r²SCAN gives AsGa (space group F-43m, #216) (tensile axis ∥ [100], all other σij = 0) a distance between the Ga-As neighbours that the load stretches most (at 27.5% tensile strain) of 2.631 Å, a distance between the Ga-As neighbours that the load stretches most (at 30% tensile strain) of 2.649 Å, a distance between the Ga-As neighbours that the load stretches most (at 32.5% tensile strain) of 2.667 Å and a distance between the Ga-As neighbours that the load stretches most (at 35% tensile strain) of 2.683 Å.